DFT results

| formula | symmetry | case | functional | remark | result |
|---|---|---|---|---|---|
| Mg$_2$SiO$_4$ | P-3m1 | O-site H (site 1 of 2), 1 out of 24 | GGA-PBEsol | - | substitution energy E$_{sub}$ 7.21 eV |
| intermetallic Pd$_9$AgSn$_2$ | P4/mmm | - | LDA | - | DOS near E$_F$ (about ±0.4 eV) 0.788 states/eV per atom |
| Sn$_3$O$_4$ (tin oxide) | P2$_1$/c | Sn-site Ru (3-fold site), 1 out of 12 | r2SCAN+rVV10 | - | substitution energy E$_{sub}$ 4.06 eV |
| intermetallic SrPd$_2$InSn | P4/nmm | - | vdW-DF-C09 | doubtful: it includes the strain energy of another functional's geometry | heat of formation -0.69 eV atom⁻¹ |
| HfTi$_4$N (hafnium titanium nitride) | P-1 | neutral Ti-site vacancy (13-fold site), relative to the pure elements, supercell of 36 atoms | HSE | doubtful: it includes the strain energy of another functional's geometry | E$_{form}$ 3.37 eV |
| Hf2PdH2 | I4/mmm | (101) surface, 12.2 Å film | GGA-PBEsol | - | surface formation energy 2.08 J/m^2 |
| ε-Ti$_2$N | P4$_2$/mnm | Ti-site Ta, 1 out of 16 | r2SCAN+SOC | - | substitution energy E$_{sub}$ 0.70 eV |
| La$_2$Ni$_3$Si$_2$ (lanthanum nickel silicide) | C2/m | (100) face, t$_{film}$ = 9.5 Å | r²SCAN | - | DOS near E$_F$ (about ±0.2 eV) 0.661 states/eV per atom |
| intermetallic Ta$_2$NbRu(110) slab | Fm-3m | t$_{film}$ = 9.0 Å | r²SCAN | - | work function 4.53 eV |
| intermetallic V$_2$MoCr(110) slab | P4/mmm | t$_{film}$ = 8.4 Å | r²SCAN | - | surface formation energy 2.92 J/m^2 |
| intermetallic BaPdGa | P6$_3$/mmc | neutral O at an interstitial site, simulation box of 24 atoms | GGA-PBEsol | - | DOS near E$_F$ (about ±0.4 eV) 0.666 states/eV per atom |
| intermetallic La$_2$PtAl(11-20) slab | R3m | t$_{film}$ = 9.1 Å | GGA-PBEsol | - | DOS near E$_F$ (about ±0.2 eV) 0.970 states/eV per atom |